{"formula": "Sc(ClO4)2(OH)·H2O", "sg": "P2_1/c", "xc": "r2SCAN+rVV10", "mean Sc Bader volume [Å³]": 8.6, "mean H Bader volume [Å³]": 1.7, "mean Cl Bader volume [Å³]": 5.2, "mean O Bader volume [Å³]": 15.8}
{"formula": "Pt2SbTe2", "sg": "P6_3/mmc", "xc": "r2SCAN+rVV10", "mean Pt Bader volume [Å³]": 21.1, "mean Sb Bader volume [Å³]": 19.6, "mean Te Bader volume [Å³]": 27.1}